DFT results

formula, case, theory, remark, log10 of the rate constant of the reaction from the adsorbed state in s⁻¹ (250 °C)
a-SiO2 (4.1 OH/nm²), "reaction [C2H2N3]* + HfCl4 → Cl* + [C2H2N3]HfCl3 at a full inhibitor layer of 1,2,4-triazole (bound by triazole + OH* → C2H2N3* + H2O; 3.4 per nm²), less one molecule per cell,, 1.45 nm² surface unit cell, gas-phase pressure of 10 Pa", transition-state theory on HSE06-D3(BJ)//r2SCAN+rVV10, not checked against measurements; one patch of a glass that a learned potential made; the slab has a lower form; with estimated vibrations, -2.5